DFT results

With DFT (r2SCAN), we obtain for barite-type BaSeO$_{4}$ a density of 4.90 g/cc, an energy above the lowest-energy combination of other phases of -149 meV/atom and an E$_{coh}$ per atom of 4.53 eV atom⁻¹.

Calculations on Ta$_{3}$N$_{5}$(001) covered by rhombohedral InSe(0001) with r2SCAN+rVV10 yield a work per unit area to separate the interface into two free surfaces of 0.447 J m-2, a shortest distance across the interface of 2.96 Å and an interfacial dipole shift of -0.386 eV.

Calculations on WSi$_{2}$(001) covered by NiAl(110) with r2SCAN+rVV10 yield a work per unit area to separate the interface into two free surfaces of 3.04 J m-2, a shortest distance across the interface of 2.21 Å and a Φ(NiAl) − Φ(WSi$_{2}$) of 0.320 eV.

Calculations on the SiO$_{2}$(111) (α-cristobalite type)/Ru(0001) interface with r2SCAN+rVV10 with HSE06 band edges yield an n-type barrier height of 4.62 eV.

Calculations on P6/mmm LaZn5(0001) on Im-3m W(110) with r2SCAN+rVV10 yield a work per unit area to separate the interface into two free surfaces of 3.87 J m-2, a shortest distance across the interface of 2.57 Å and a Φ(LaZn$_{5}$) − Φ(W) of -0.158 eV.

Calculations on monolayer MoSSe (Se side down) on Tl(0001) with r2SCAN+rVV10 yield an ideal work of separation (unrelaxed) of 0.462 J m-2, a vertical separation d$_{z}$ at the interface of 3.19 Å, a WF of the contact of 3.56 eV and a shift of the vacuum level caused by the 2D overlayer of 1.27 eV.

Calculations on SrCaSi(001) on top of KNdS$_{2}$(10$\bar{1}$1), lattice match 2 with r2SCAN+rVV10 with HSE06 band edges (remark: 4f levels left out) yield a VBO (SrCaSi − KNdS$_{2}$) of 2.44 eV and a CBO (SrCaSi − KNdS$_{2}$) of 0.213 eV.

Calculations on Ba$_{2}$SnO$_{4}$(001) covered by LiH(100) with r2SCAN+rVV10 yield a work per unit area to separate the interface into two free surfaces of 0.571 J m-2, a shortest distance across the interface of 1.96 Å and an interfacial dipole shift of 1.75 eV.

With r2SCAN+rVV10, we obtain for the Al-ended 211 MAX-type Ti$_{2}$AlN(0001)/Al$_{3}$Sc(111) interface a reversible work per unit area to separate the interface into two free surfaces of 2.38 J m-2, a W$_{ad}$ (capped at 2γ_metal) of 2.38 J m-2, a θ$_{c}$ of 54.3 degrees and a film–substrate separation of 2.38 Å.

With r2SCAN+rVV10, we obtain for I4/mmm In(101) on P4/mmm TiAl(110), fit 4 a work per unit area to separate the interface into two free surfaces of 1.99 J m-2, a shortest distance across the interface of 2.85 Å and a Φ(In) − Φ(TiAl) of -0.177 eV.

With r2SCAN+rVV10 with HSE06 band edges, we obtain for the YbSi$_{2}$(11$\bar{2}$1)/Ba$_{3}$V$_{2}$O$_{8}$(01$\bar{1}$5) interface (remark: this method failed a lab check: a barrier's change between two metals on one substrate) an n-type barrier height of 0.573 eV and a p-type barrier height of 4.77 eV.

With r2SCAN+rVV10 with HSE06 band edges, we obtain for InGaZnO$_{4}$(11$\bar{2}$0) on top of MgF$_{2}$(101), lattice match 2 a VBO (InGaZnO$_{4}$ − MgF$_{2}$) of 3.06 eV and a CBO (InGaZnO$_{4}$ − MgF$_{2}$) of -3.58 eV.

Calculations on Pm-3m CsPbCl3(100) on P-3m1 CaMg2Sb2(0001) with r2SCAN+rVV10 with HSE06 band edges yield a VBO (CsPbCl$_{3}$ − CaMg$_{2}$Sb$_{2}$) of -1.21 eV and a CBO (CsPbCl$_{3}$ − CaMg$_{2}$Sb$_{2}$) of -0.831 eV.

Calculations on Ibam Ba2ZnSb2(010) on P-3m1 Hf2N2S(01-11), fit 2 with r2SCAN+rVV10 yield a work per unit area to separate the interface into two free surfaces of 0.574 J m-2, a shortest distance across the interface of 2.90 Å and an interfacial dipole shift of -1.04 eV.

With DFT (r2SCAN), we obtain for InZr$_{2}$Sc (I4/mmm) (species: O2, start: crystal) a first-step gravimetric O$_{2}$ capacity of 1.6 %.

With r2SCAN+rVV10, we obtain for Fm-3m Al(110) on R-3m CaGa2As2(11-20) a shortest distance across the interface of 2.50 Å and an interfacial dipole shift of 0.594 eV.

Calculations on a-ZrO$_{2}$ deposited on GaN with r2SCAN with hybrid band edges (remark: a learned potential made the glass) yield a ΔE$_{v}$ (barrier for holes) of 1.15 eV. Experimentally, the interface of GaN with ZrO2 has a valence band offset of 1 eV (GaN's edge is the higher, film, ZrO2 by atomic layer deposition, XPS).

Calculations on TbVO$_{4}$(110) covered by CaTe(100) with r2SCAN+rVV10 yield a work per unit area to separate the interface into two free surfaces of 0.641 J m-2, a shortest distance across the interface of 2.29 Å and an interfacial dipole shift of -0.274 eV.

With r2SCAN with HSE06 band edges, we obtain for In$_{3}$Ru/a-ZrO$_{2}$ (remark: a learned potential made the glass; doubtful) a p-type barrier height of 3.94 eV.

With r2SCAN+rVV10, we obtain for InP(110) covered by ilmenite-type CaSnO$_{3}$(01$\bar{1}$2) a work per unit area to separate the interface into two free surfaces of 0.739 J m-2, a shortest distance across the interface of 2.17 Å and an interfacial dipole shift of -0.947 eV.

Calculations on Ga$_{2}$CaSb$_{2}$O$_{7}$ (R32) with hybrid DFT (HSE06) yield a calculated band gap of 4.26 eV.

With r2SCAN+rVV10, we obtain for BaMoO$_{4}$(101) covered by Zn$_{2}$V$_{2}$O$_{7}$(110) a work per unit area to separate the interface into two free surfaces of 0.657 J m-2, a shortest distance across the interface of 1.95 Å and an interfacial dipole shift of 2.04 eV.

With r2SCAN+rVV10, we obtain for hexagonal GaN(11$\bar{2}$0) covered by AgGaTe$_{2}$(101) a work per unit area to separate the interface into two free surfaces of 0.791 J m-2, a shortest distance across the interface of 1.95 Å and an interfacial dipole shift of 0.203 eV.

Calculations on XeIF$_{7}$(001) covered by LuS(100) with r2SCAN+rVV10 (remark: this method failed a lab check: work of separation) yield a work per unit area to separate the interface into two free surfaces of 5.07 J m-2.